Calculations on Ga4Bi3As (No. 215) with r2SCAN+rVV10 yield a spectral position of the reflectivity minimum of 560 nm and a reflectivity at the dip wavelength of 40 %.